* CdHg2Se2Te3Zn2 in P1, P1 ordering, 59% unlike pairs: r2SCAN0 (remark: doubtful: it includes the strain energy of another functional's geometry) total energy minus that of the Cm configuration in which 54% of pairs are unlike 0.217 meV atom⁻¹